First-principles data

According to scalar-relativistic CCSD(T), an isolated pair of neutral Se and Mo atoms (lowest electronic state found, head-on collision, by centre-of-mass energy) (remark: not checked against measurements) has a distance of closest approach (at 1 eV) of 1.799 Å, a distance of closest approach (at 3 eV) of 1.729 Å, a distance of closest approach (at 10 eV) of 1.585 Å, a distance of closest approach (at 30 eV) of 1.389 Å, a distance of closest approach (at 300 eV) of 0.871 Å and a distance of closest approach (at 1000 eV) of 0.626 Å.